{"formula": "wurtzite GaN", "sg": "P63mc", "case": "Au migration by the interstitial mechanism, path: the lowest for long-range travel within one plane, charge +1", "xc": "r2SCAN", "remark": "a rival form or path lies close; not checked against measurements", "migration energy E_m at ΔV/V_0 = -1.5% (hydrostatic) [eV]": 1.051, "migration energy E_m at ΔV/V_0 = +1.5% (hydrostatic) [eV]": 1.005, "migration energy at -2% biaxial strain in the (001) plane [eV]": 1.433, "migration energy at +2% biaxial strain in the (001) plane [eV]": 0.754, "lowest migration barrier over all orientations with uniaxial stress along [100] giving -1% strain [eV]": 1.044, "lowest migration barrier over all orientations with uniaxial stress along [100] giving +1% strain [eV]": 0.962}
{"formula": "scandium trialuminide", "sg": "Pm-3m", "case": "freestanding 1.18-nm-thick (111)-oriented thin film, slab of 5 atomic layers, ordered O adlayer (3.5 atoms/nm²) on the top surface, 300 K, transport along [10-1]", "xc": "r2SCAN", "remark": "not checked against measurements", "G_ball/W (ΔE_F = -0.2 eV) [G₀/nm]": 5.85, "G_ball/W (ΔE_F = -0.1 eV) [G₀/nm]": 5.57, "G_ball/W (ΔE_F = +0.1 eV) [G₀/nm]": 5.24, "G_ball/W (ΔE_F = +0.2 eV) [G₀/nm]": 5.10}